GaAlCo2Ag2O6 (Pmm2) by PBE+rVV10L (remark: not the ground state; doubtful: it includes the strain energy of another functional's geometry) => enthalpy of mixing ΔH_mix from the Pmn21 end members AgCoGaO3 and AgCoAlO3 4.449 meV/atom